Formula, Symmetry, Method, Remark, Surface energy [J/m²]
Rh3In5GaTe(0 1 1) surface, "Fmm2, No. 42", r2SCAN, -, 0.9
SrCu2GeSe4(0 0 1) surface, "I-42m, No. 121", r2SCAN, may be polar, 0.7